DFT results

Q: What does r2SCAN+rVV10 give for a surface S atom (bonded to H and Zn; accepting an H bond from N, donating an H bond to S; level with the adsorbate-free surface's top heavy atom) beside reacted SiMe3(NMe2) (turned into C5H16NSi (with H from the slab, with no bond to the surface)) on zinc-blende ZnS(110), with one H2S for each top Zn, a third of them split into SH and H (coverage 0.82 per nm²) (remark: the surface is metastable, as it has a lower form; other products may be lower)?
A: The S-H bond distance is 1.35 Å, the S-Zn bond distance is 2.29 Å, the H-bond distance between its own H and the accepting S atom is 2.49 Å and the H···A contact length of the accepted hydrogen bond (D = N) is 2.01 Å.